Computed values

compound  system  method  remark  min. C-H bond distance [Å]  longest C–H bond length [Å]  C–N bond length [Å]  vertical position with respect to the top non-H surface atom prior to adsorption [Å]
(101)-oriented α-cristobalite SiO₂ with a single-silanol surface concentration of 4.9 × 10¹⁴ cm⁻²  C atom (in C2H6NSi; bonded to 3 H and N) of the adsorbed product of the step O-SiH(NMe2)2* → O-SiH(NMeCH2)* + HNMe2 (earlier: SiH(NMe2)3 binds at O-H and loses NMe2 as HNMe2), surface concentration Γ = 0.61 nm⁻²  r²SCAN+rVV10  the product may have lower forms  1.09  1.10  1.46  1.8